Crystal & Symmetry & System & Method & Remark & CBM effective mass [m_0] \\
\hline
Cs2Li2TeSe3 & P3m1 & at 0.5 GPa & PBE+D3(BJ) & - & 0.56 \\
ScGaMgO₄ & R3m, No. 160 & - & WC & - & 0.41 \\
ordered InBr₀.₅I₀.₅ & Cm, No. 8 & - & LDA & - & 0.16 \\
Ta₃VO₁₀ & Pm, No. 6 & - & PBEsol+U & doubtful & 1.27 \\
ordered Mg₀.₅Zn₀.₅Cl₂ & C2/m, No. 12 & biaxial ε∥ = +1.6%, (100) plane & PBE+D3(BJ) & - & 0.47 \\
Ca₂TiSnO₆ & P4/mmm, No. 123 & - & WC & - & 0.62 \\
BaMgTe₂O₇ & Ama2, No. 40 & - & PBEsol & - & 1.10 \\
TlYTe₂ & I4/mcm, No. 140 & - & r²SCAN & - & 0.34 \\
Sr₂TiPbO₆ & Fm3̄m, No. 225 & - & WC & - & 0.37 \\
ordered AlAs₀.₅Sb₀.₅ & P4̄m2, No. 115 & +3% (001) biaxial strain, out-of-plane dimension fixed & revPBE & - & 0.07 \\
ordered Cd₀.₂₅Zn₀.₇₅O & Cm, No. 8 & +2% uniaxial deformation along [100] & PBE+D3(BJ) & - & 0.10 \\
ordered Ba₀.₅Sr₀.₅Mg₂Bi₂ & P3̄m1, No. 164 & [11̄00] axis strained by +2.4%, remaining dimensions unchanged & PBE & doubtful: the gap is so narrow that the bands may be inverted & 0.03 \\
In₂AlP₂As & I4̄m2, No. 119 & - & LDA & - & 0.08 \\
Rb3TaNb2O9 & Cm & - & PBEsol & - & 0.72 \\
WSeS & P-3m1 & -1.2% uniaxial strain along [1-100] & PBE+D3(BJ) & - & 0.47 \\
ordered GaTe₀.₅Se₀.₂₅S₀.₂₅ & P3m1, No. 156 & - & r2SCAN+D3(BJ) & - & 0.16 \\
2H-WS₂ & - & +3% (0001) biaxial strain, out-of-plane dimension fixed & r2SCAN+rVV10 & - & 0.40 \\
YSc2In2N5 & Imm2 & - & r2SCAN+D3(BJ)+SOC & - & 0.33 \\
Ga₆P₅As & P3m1, No. 156 & - & PBE+D3 & - & 0.10 \\
ordered In₀.₅Al₀.₅Sb & P3m1, No. 156 & biaxial ε∥ = -1%, (0001) plane & LDA & - & 0.03 \\
rutile NiF2 & P42/mnm & - & PBE & - & 2.14 \\
ordered Ge₁.₅Si₁.₅N₄ & C2, No. 5 & +2.4% uniaxial deformation along [001] & LDA & - & 0.40 \\
In2Ga3Al3N8 & Pm & -1% biaxial strain in the (100) plane & PBEsol & - & 0.19 \\
BeCd4Zn3Se8 & Pm & - & LDA & - & 0.09 \\